First-principles data

actinium tin germanide AcSnGe [Cmcm], face: (0 1 0) by DFT (r2SCAN) -> surface energy of the lowest termination of (010) 0.49 J/m², work function of the lowest termination of (010) 4.39 eV
iron aluminum boride Fe$_4$AlB$_6$ [Cmmm], face: (0 1 0), element: Al by DFT (r2SCAN) -> surface energy of the lowest termination of (010) 1.70 J/m², work function of the lowest termination of (010) 5.17 eV, share of Al in (010) as seen from above 0.00 %